Computed values

- gallium(III) arsenide, Sn–N defect pair (Sn_Ga–N_As), energetically preferred configuration in each charge state: HSE06 hybrid DFT change in defect formation energy at -1.5% volumetric strain under hydrostatic deformation, charge state 0 -102 meV, change in defect formation energy at +1.5% volumetric strain under hydrostatic deformation, charge state 0 96 meV, strain-induced change in formation energy of the defect in charge state 0, most favourable orientation, (001) biaxial strain of -2% -180 meV, strain-induced change in formation energy of the defect in charge state 0, most favourable orientation, (001) biaxial strain of +2% 129 meV, strain-induced shift in formation energy for the lowest-energy defect orientation, uniaxial stress along [110], -1% strain, q = 0 -65 meV, strain-induced shift in formation energy for the lowest-energy defect orientation, uniaxial stress along [110], +1% strain, q = 0 7 meV
- zincblende silicon carbide, Ag substitutional on Si, energetically preferred configuration in each charge state: HSE06 hybrid DFT (remark: not checked against measurements) formation enthalpy change ΔHf of the defect (q = +1, EF = E_VBM) at -1.5% hydrostatic volumetric strain 176 meV, formation enthalpy change ΔHf of the defect (q = +1, EF = E_VBM) at +1.5% hydrostatic volumetric strain -172 meV, change in defect formation energy at -2% biaxial strain in the (001) plane, most favorable orientation, charge state +1, Fermi level at the VBM 318 meV, change in defect formation energy at +2% biaxial strain in the (001) plane, most favorable orientation, charge state +1, Fermi level at the VBM -230 meV, strain-induced shift in formation energy for the lowest-energy defect orientation, uniaxial stress along [110], -1% strain, q = +1, EF = E_VBM 111 meV, strain-induced shift in formation energy for the lowest-energy defect orientation, uniaxial stress along [110], +1% strain, q = +1, EF = E_VBM -68 meV